Within r²SCAN, Hf2(CN2)N2 (P-3m1) is found to have a √⟨u²⟩ per Cartesian component for Hf at 0 K of 0.028 Å, a √⟨u²⟩ per Cartesian component for C at 0 K of 0.058 Å and a √⟨u²⟩ per Cartesian component for N at 0 K of 0.058 Å. YB12 (Fm-3m) was studied in r²SCAN, where its √⟨u²⟩ per Cartesian component for Y at 0 K equals 0.033 Å and its √⟨u²⟩ per Cartesian component for B at 0 K equals 0.053 Å. ZnWN2 (P6_3/mmc) was studied in r²SCAN, where its √⟨u²⟩ per Cartesian component for Zn at 0 K equals 0.043 Å, its √⟨u²⟩ per Cartesian component for W at 0 K equals 0.023 Å and its √⟨u²⟩ per Cartesian component for N at 0 K equals 0.049 Å. Within r²SCAN, CaAl12O19 (P63mc) is found to have a √⟨u²⟩ per Cartesian component for Ca at 0 K of 0.063 Å, a √⟨u²⟩ per Cartesian component for Al at 0 K of 0.042 Å and a √⟨u²⟩ per Cartesian component for O at 0 K of 0.050 Å.